Computed values

## LiNbO3-type lithium tantalate, Na interstitial (Na_i)
r²SCAN results
minimum Na–O interatomic distance in charge state 0: 2.08 Å

## HfZrO4 (Cmmm), interstitial Na
DD-RSH-CAM results
remark: this charge state isn't settled
minimum Na–O interatomic distance in charge state +1: 2.02 Å
minimum Na–O interatomic distance in charge state -1: 2.02 Å